DFT results

CaCu2Zn9 (P6/mmm), Al replacing Zn (Al(Zn)) (8-fold site), 1 out of 27 | HSE06 hybrid DFT | DOS within ~0.4 eV of E_F: 0.203 states/eV per atom
KPtF6, film, in (11-20) orientation,, t ≈ 7 Å, outermost F atoms replaced with H | AM05 | work function φ: 6.97 eV
4Hc-TaSe2 (P63mc), C replacing Se (C(Se)) (site 1 of 4), 1 out of 24 | BEEF-vdW | DOS within ~0.4 eV of E_F: 0.602 states/eV per atom
Ta2NbMoB4 (Amm2), neutral B vacancy (V(B)) (site 3 of 3), 24 atoms per supercell, pure elements as reference | HSE06 hybrid DFT (remark: doubtful: it includes the strain energy of another functional's geometry) | defect formation energy: 2.33 eV